Calculated properties

Crystal & Space group & System & Functional & Remark & Energy relative to the C2/m order with 57% unlike pairs [meV/atom] \\
\hline
Al$_3$GaSc$_2$N$_6$ & C2/m & ordered, space group C2/m, 43% unlike pairs & hybrid DFT (HSE06) & doubtful: it includes the strain energy of another functional's geometry & -25.63 \\